Calculated properties

| Formula | System | Theory | Remark | Shift of the highest occupied level from its position in the polar Pca2_1 film, using anion alignment [eV] | Conduction-band-minimum shift from the polar Pca21 film's value, anion-aligned [eV] |
|---|---|---|---|---|---|
| tetragonal (P42/nmc) phase of Hf0.5Zr0.5O2 doped with Mg on 3.12% of cation sites, with 1.56% of the O sites vacant for charge compensation | Zr16Hf15MgO63 SQS supercell, one configuration, matched to the polar phase's (111) plane at -2% biaxial strain, own lowest-energy orientation | HSE06 on r2SCAN+rVV10 geometries | not checked against measurements; the tetragonal cell is distorted, and is tetragonal only on average | -0.10 | 0.27 |